## dissociation of adsorbed N2 into 2 N adatoms on Mo(110) with NH preadsorbed at 7.1 nm⁻², lateral cell area: 1.12 nm²
harmonic transition-state theory on r2SCAN+rVV10//rev-vdW-DF2 results
remark: the same calculation in rev-vdW-DF2 missed its lab check on clean surfaces' barriers; the layer has a lower arrangement that the search missed; the layer rearranges into a higher form than its reference, and a lower one may exist; the search may have missed a lower arrangement of the layer
log10 of the forward rate constant in s⁻¹ (200 °C): 5.1
log10 of the forward rate constant in s⁻¹ (300 °C): 6.5
log10 of the forward rate constant in s⁻¹ (400 °C): 7.5
log10 of the backward rate constant in s⁻¹ (300 °C, per site at unit coverages): -13.4

## the gas-phase dissociative ionization e⁻ + ZrCl3(dmp) → ZrCl3⁺ + dmp + 2 e⁻, dmp: 3-dimethylaminopropyl
r2SCAN-D4//ωB97X-D3(BJ) results
remark: not checked against measurements
thermochemical threshold energy at 0 K: 11.28 eV

## TiO2 (anatase, (101) surface, no adsorbates), ordered monolayer of the thiol C11H22S (R-SH → RS* + H*, R = undec-10-enyl, H* on a surface anion), coverage 3.45 molecules nm⁻², 2 per surface cell
rev-vdW-DF2 results
remark: this kind of calculation missed its lab check; such changes were mostly too negative; protons moved, so the layer isn't quite the equation's product
change in work function on coating (the step in the vacuum level, with no band bending): -1.35 eV

## surface-bound Ta(CO)4 on silicon-terminated TaSi2(10-12)
rev-vdW-DF2 results
remark: this method missed its lab check; the surface itself rearranges
formation energy (against Ta(s), CH4(g), H2O(g) and H2(g)): 5.98 eV

## conversion of RuCl4* + SiI3* to RuCl3* + SiClI3* on the Ru/Si-terminated (110) slab of RuSi in its CsCl-type phase
harmonic transition-state theory on rev-vdW-DF2 results
remark: this method missed its lab check on barriers; the path may rise further; only an estimate, as no saddle converged; further bonds break past the saddle
log10 of the forward rate constant in s⁻¹ (200 °C, per site at unit coverages): 0.1
log10 of the forward rate constant in s⁻¹ (300 °C, per site at unit coverages): 2.5
log10 of the forward rate constant in s⁻¹ (400 °C, per site at unit coverages): 4.2
log10 of the backward rate constant in s⁻¹ (300 °C, per site at unit coverages): 13.1

## clean (110) surface of tungsten, reaction HfCl4 → HfCl3* + Cl* at a full inhibitor layer of (dimethylamino)trimethylsilane (bound by SiMe3(NMe2) → SiC5H14N* + ½ H2; 2.0 per nm²), slab cell with a surface area of 1.48 nm²
rev-vdW-DF2//r2SCAN+rVV10 results
remark: not checked against measurements; the inhibitors move aside, over an unknown barrier; the top may be a constrained point on the way into the layer
transition-state energy (relative to the separated reactants): 0.13 eV
shift of the transition-state energy by the inhibitor (inhibited less uninhibited surface, each at its best site): 2.75 eV

## orthorhombic Hf0.5Zr0.5O2 between W(001) electrodes, O atom (bonded to 1 Hf at 2.10 Å and 2 Zr at 2.12 to 2.17 Å; 3.9 Å into the orthorhombic Hf0.5Zr0.5O2 from the electrode's outer plane that the polarization points away from) in a stack
r2SCAN results
remark: one small model of the interface
Bader charge of O (ground state): -1.34 e
gain of electrons on the atom with a core hole (in the bands within about 1 eV of the Fermi level): 0.00

## SiCl2F_ads → SiClF_ads + Cl_ads on silicon-terminated NiSi2(111)
RPBE//rev-vdW-DF2 results
remark: not checked against measurements
reaction energy (each species adsorbed separately): 0.12 eV